Calculated properties

Sb3P (P-1)
functional: HSE06+D3(BJ)
density of states within about 0.2 eV of the Fermi energy: 0.059 states/eV per atom

MgZn5 (P-62m)
functional: HSE06
remark: doubtful
density of states within about 0.2 eV of the Fermi energy: 0.255 states/eV per atom